An interstitial C atom in gamma-indium monoselenide was studied in DD-RSH-CAM, where its C–Se nearest-neighbour bond length for charge -1 equals 1.86 Å.
A substitutional Sb impurity at the Se site in MgSe4Zn3 in #215 (alloy with an ordered atomic arrangement) was studied in DD-RSH-CAM (remark: this method missed its lab check), where its (0/-1) level relative to the valence band maximum equals 1.67 eV and its (0/-1) level's depth below the conduction band minimum equals 1.70 eV.
The reaction O-Fe(C5H5)* + O3 → O-Fe(C5H5O3)* (oxidant's insertion; following O-H* + FeCp2 → O-Fe(C5H5)* + CpH; the grafted Fe is bonded to one O and one OH of the surface) on α-cristobalite SiO2(101) with 4.9 single silanols per nm² (1.63 nm² cell) was studied in rev-vdW-DF2//r2SCAN+rVV10 (remark: not checked against measurements; a barrierless path may exist; one determinant describes ozone poorly), where its transition-state energy relative to an intermediate equals 0.29 eV, its E_TS relative to separated reactants equals -0.68 eV and its barrier for the reverse reaction equals 0.54 eV.
Within r2SCAN+rVV10 on rev-vdW-DF2 geometries, an ordered monolayer of the alcohol C18H38O (R-OH → RO* + H*, R = octadecyl, H* on a surface anion) on bare tetragonal SrTiO3(001), SrO-ended (3.3 × 10¹⁴ molecules/cm², 1 per cell) (remark: this kind of calculation missed its lab check; such changes were mostly too negative) is found to have a work function change upon coating (vacuum level shift, no band bending) of 1.34 eV.
Within r²SCAN, NiSi in Pnma (MnP-type structure, axes b < a < c, in tension along [100], other stresses relaxed) (remark: this method missed its lab check; not well converged with the k-mesh, so an early peak may not be real) is found to have an ideal strength to Young's modulus ratio of 0.029.
A C atom (bonded to 2 C and Si, and to Mo of the surface) of intact adsorbed SiPh(OMe)3 on bare (110)-oriented molybdenum surface (adsorbed at an areal density of 0.65/nm²) was studied in RPBE ΔSCF on r2SCAN+rVV10 geometries (remark: not checked against measurements), where its core-level C 1s binding-energy shift (relative to C bonded to 2 C and Si in gaseous SiPh(OMe)3, after adding the adsorbate-free surface's work function) equals -1.06 eV.
An In atom (bonded to 5 O and 1 H; to 6 O without the defect; 2.08 Å from the defect) at an O vacancy holding two H (charge +2; as one H on metal and a hydroxyl; the missing O was bonded to 2 In, 1 Ga and 1 Zn; nearest metals In at 2.2 Å, Zn at 2.2 Å, In at 2.3 Å, Ga at 2.3 Å and In at 3.4 Å) in amorphous In-Ga-Zn oxide (In:Ga:Zn = 5:1:3) was studied in r²SCAN (remark: not checked against measurements; a learned potential made the glass; without the cell's charged background, about 0.2 eV higher per unit of positive charge; with the core hole its sign may differ), where its initial-state In 1s core-level binding energy shift relative to the In average in the defect-free film equals 0.03 eV and its defect-induced initial-state shift in the In 1s binding energy of the same atom equals 0.36 eV.
Within optB88-vdW//rev-vdW-DF2, AlH3(N(CH3)3) adsorbed on Al/Ir-terminated IrAl(110) precovered with 9.8 F per nm² (1.02 nm² surface supercell) (remark: the same calculation in rev-vdW-DF2 missed its lab check on clean surfaces; the surface itself rearranges; a bond is so stretched that an adsorbate may be little more than its pieces; the layer rearranges into a lower form than its reference; it may split as it lands; the layer has a lower arrangement that the search missed; the search may have missed a lower arrangement of the layer; may include a further rebuilding of the surface) is found to have an adsorption energy ΔE_ads (exothermic negative) of -4.93 eV.
Within PBEsol, the band of the Si-H stretch of SiH bonded to three Si (one mode per cell) at the reacting site before the step Cl* + H* → HCl(g) (at two top atoms that face each other across a trough (Ge-Cl and Ge-H)) on Si(110) slab with H atoms on the remaining surface sites (1.3 nm² supercell) is found to have a d_avg of the bonds involved in the stretching mode of 1.505 Å.
the cyclo[CH(SiCl3)CHCHCHCH](a) → cyclo[CH(SiCl2)CHCHCHCH](a) + Cl(a) step on a Mo5Si3(110) slab with Si termination was studied in rev-vdW-DF2 (remark: not checked against measurements), where its surface reaction energy ΔE, each adsorbate in its own cell equals -1.26 eV.
Within HSE06 on r2SCAN geometries, an extra La atom in amorphous La2Si2O7 (Fermi level at mid-gap) (remark: not checked against measurements; a learned potential made the glass) is found to have an energetically favoured charge state of 3 e.
An O atom (in C5HF6O2; bonded to C, and to Ga of the surface; O-C 1.32 Å, O-surface Ga 1.87 Å) of reacted hexafluoroacetylacetone (enol) (split into C5HF6O2 (on Ga and N) and H (on N)) on bare GaN(10-10) (coverage 1.01 per nm²) was studied in PBEsol ΔSCF on r2SCAN+rVV10 geometries (remark: not checked against measurements; other products may be lower), where its O 1s XPS binding-energy shift relative to O bonded to C in gaseous 1,1,1,5,5,5-hexafluoro-2,4-pentanedione equals -2.10 eV.